Within rev-vdW-DF2, NaMgN [P4/nmm] is found to have an average volume per atom of 13.8 A^3/atom. Ba2B3S6Br [P-1] was studied in HSE06, where its average volume per atom equals 26.5 A^3/atom. Within r2SCAN+rVV10, K2AgSbBr6 [Fm-3m] is found to have an average volume per atom of 33.7 A^3/atom. Within r2SCAN+rVV10, Li3Br3(ClO2)2 [C2] is found to have an average volume per atom of 20.1 A^3/atom.